DFT results

compound & symmetry & system & theory & remark & result \\
\hline
Cl at the Σ5 (310)[001] symmetric tilt grain boundary in bcc W & - & substitutional at W site, 3.15 solute atoms/nm² & LAK + Landauer transport & the same calculation in r2SCAN missed its lab check on pure metals' clean boundaries; the solute changed the boundary's structure; may not be converged & solute-induced increase in specific grain boundary resistance 0.86 fΩ m²; resistance–area product (RA) 2.14 fΩ m²; mean reflection coefficient for electrons 62.1 %; G/A (Landauer) 0.2902 ×10¹⁵ S/m² \\
amorphous Ga-Zn mixed oxide with a molar Ga-to-Zn ratio of 2:1 & - & Ga atom (bonded to 4 O; 3.88 Å from the defect) at an O vacancy holding one H (charge +1; as H on metal; the missing O was bonded to 3 Ga; nearest metals Ga at 1.8 Å, Ga at 1.9 Å, Ga at 2.9 Å, Ga at 3.5 Å and Zn at 3.5 Å) & r2SCAN & not checked against measurements; a learned potential made the glass; without the cell's charged background, about 0.2 eV higher per unit of positive charge; with the core hole its sign may differ & ΔE$_{B}$(Ga 1s, initial state) with respect to the pristine-film Ga average -0.17 eV; change in the atom's initial-state Ga 1s binding energy on introducing the defect 0.05 eV \\
one substitutional Nb at a first-layer Ti site on Si/Ti-terminated TiSi$_{2}$(131) (C54 structure) & - & lattice constants ordered a < b < c & rev-vdW-DF2 & this method missed its lab check on pure metals & Nb-for-Ti substitution energy vs. solid niobium and titanium 0.46 eV; segregation energy relative to the equivalent site 4.6 Å below the surface (negative if this site is favored) 0.44 eV \\
Ga_As centre near the interface of Al$_{2}$O$_{3}$-capped In$_{0.5}$Ga$_{0.5}$As(110) & - & 9.1 Å deep in In$_{0.5}$Ga$_{0.5}$As, measured from interface 2 (lower (110) face of In$_{0.5}$Ga$_{0.5}$As against Al$_{2}$O$_{3}$), 2 Ga + 2 In neighbours & HSE06 & one site in one model & net magnetic moment (spin only) in charge state -2 0.00 Bohr magnetons; shortest bond length of the Ga atom, to Ga, charge state -2 2.390 Å; intrinsic atomic orbital charge, Ga atom, q = -2 -0.46 e \\
hydroxylated (110) face of rutile SnO$_{2}$ with 4.7 terminal OH and 4.7 bridging OH per nm² & - & reaction OH* + NH3 → NH2* + H2O (surface group's replacement), 1.29 nm² surface cell & HSE06-D3(BJ)//r2SCAN+rVV10 & not checked against measurements; other bonds change too; sensitive to the slab's thickness & E$_{rxn}$ (separated products vs. separated reactants) -0.10 eV; energy required to desorb the gaseous product 0.19 eV \\
single B atom adsorbed on clean TiC(100) & - & - & RPBE & the same calculation in r2SCAN+rVV10 missed its lab check on barriers & activation energy for adatom hopping along the easiest direction 1.496 eV \\
loss of one H atom from adsorbed H$_{2}$O$_{2}$ to the Rh(111) surface, leaving OOH* and H*, at an oxygen precoverage of 11.9 atoms per nm² & - & surface cell area 1.01 nm² & optB88-vdW//rev-vdW-DF2 & the same calculation in rev-vdW-DF2 missed its lab check on clean surfaces' barriers; the layer rearranges into a higher form than its reference, and a lower one may exist; an adsorbed state may be short-lived & activation energy of the reverse reaction from the separately adsorbed products 0.11 eV \\
BP & F$\bar{4}$3m & under [100] uniaxial tensile stress & r2SCAN & - & lowest vibrational frequency of a small supercell strained 20% in tension (rigid translations removed, imaginary shown as negative) 6.99 THz; lowest vibrational frequency of a small supercell strained 27.5% in tension (rigid translations removed, imaginary shown as negative) 4.67 THz \\
3C-SiC & - & substitutional Mg on the Si site, 3C polytype, charge 0, spin 1, about C3v symmetry, nucleus: Si with 4 C at 1.84 to 1.89 Å, 1.84 Å from the atom with the most spin, mean of 3 alike & DD-PBE0 on HSE06 geometries & - & Voronoi spin population of the atom 0.000 electrons \\
bare Ir(111) & - & band of the O-H stretch of OH bonded to two Ir (one mode per cell) at the reacting site before the step OH* → O* + H* (earlier: OH is adsorbed alone), 1.0 nm² cell & r2SCAN+rVV10 & such values missed their lab check in r2SCAN+rVV10 & harmonic vibrational frequency 3641 cm^-1; Morse-corrected vibrational frequency 3439 cm^-1; harmonic frequency ω of the deuterated analog (D for H) 2650 cm^-1 \\
α-cristobalite SiO$_{2}$(101) surface with 4.9 single silanol groups per nm² & - & band of the Si-O stretch of OH bonded to Si (the lower in wavenumber of 2 such; one mode per cell) at the reacting site after the step O-SiMe3* + ZnEt2 → O-ZnEt* + SiMe3Et (earlier: SiMe3(NMe2) binds at O-H and loses NMe2 as HNMe2), cell area 1.6 nm² & PBEsol & the product may have lower forms & bond length averaged over the stretching bonds 1.648 Å \\
surface-fluorinated ($\bar{1}$11)-oriented monoclinic HfO$_{2}$ (fluorine areal density 18.3 nm⁻²) & - & surface F atom (bonded to Hf; 0.5 Å below the adsorbate-free surface's top heavy atom) beside intact adsorbed SiH3(NiPr2), 0.76 nm⁻² coverage & r2SCAN ΔSCF on r2SCAN+rVV10 geometries & its lab check passed, but had no case like this; the surface is metastable, as it has a lower form; a bond of the surface opens & F 1s binding energy (referenced to the vacuum level of the adsorbate-free surface, calibrated to one measured line) 691.15 eV \\
Br-modified Al(110) (4.4 Br nm⁻² added to the bare surface) & - & recoil ejection of AlBr from the surface, outward-normal kick to the whole AlBr group incl. shared ligands, 7 Al-Al and 1 Br-Al bonds to the surface, Al 2.40 Å below the highest atom, 0.90 nm² cell, 0 K, single trajectory at 2.917 eV recoil & r2SCAN molecular dynamics & - & ΔE$_{pot}$(t = 280.56 fs) 2.44 eV \\
wurtzite AlN & - & native N interstitial next to substitutional Zr on the Al site, charge -1, spin 1/2, about C1 symmetry, nucleus: N with 4 Al at 1.82 to 1.96 Å, 4.5 Å from the atom with the most spin & HSE06 & this charge is never the stable one & isotropic ¹⁴N hfcc 15.5 MHz; nitrogen-14 anisotropic hyperfine parameter (A∥ − a)/2 3.07 MHz; C$_{Q}$(¹⁴N) -0.83 MHz; η$_{Q}$ 0.82; Voronoi spin population of the atom 0.059 electrons; net s-electron spin within the atom's projector augmented-wave sphere 0.006 electrons \\
As2Se3 & C2/m & interstitial Ta & HSE06 & a lower state may be missing; the guest may have taken a host atom's site; spin-orbit coupling matters here, and is left out; less sure for a partly filled d or f shell; a charge may not be stable; an unsure finite-size correction; this method missed its lab check & trap level E$_{t}$ − E$_{v}$ (+5/+3) 0.19 eV; trap depth E$_{c}$ − E$_{t}$ (+5/+3) 0.83 eV \\
low-density amorphous structure of InGaZnO$_{4}$ at 4.75 grams per cubic centimetre & - & O vacancy holding one H (charge 0; as H on metal; the missing O was bonded to 3 In; nearest metals In at 2.2 Å, In at 2.3 Å, In at 2.4 Å, Zn at 3.2 Å and In at 3.7 Å) & HSE06 on r2SCAN geometries & not checked against measurements; a learned potential made the glass; it may ionize in a larger cell; this form is never the stable one in HSE06 & RMS field spread σ$_{B}$ of the whole In, Ga and H EPR hyperfine pattern about its center of gravity 60.0 mT; RMS field spread σ$_{B}$ of the whole In, Ga and H EPR hyperfine pattern about its center of gravity (largest single-nucleus contribution excluded) 15.8 mT; effective fraction of the ~170-atom cell over which the spin is delocalised (participation ratio) 0.031 \\